DFT results

Calculations on the reaction Ni(CO)4* → Ni(CO)3* + CO* on Al/Ni-terminated NiAl(110) precovered with 5.3 CH3 per nm² (0.94 nm² cell) with rev-vdW-DF2 yield a ν‡ (magnitude of the imaginary frequency, fixed slab) of 26 cm-1, a q_ads(TS), net Bader charge of -1.13 e and an E_ZPE(TS) − E_ZPE(IS) of 0.00 eV.